Computed values

Crystal; Space group; System; Theory; Atomic volume [A^3/atom]
D019 yttrium trialuminide; P6_3/mmc; under biaxial strain of -3.6% in the (0001) plane; DFT (LDA); 17.9
Ag3Bi2SbS6; P-3m1; -; SevenNet-l3i5 (machine-learned potential); 22.3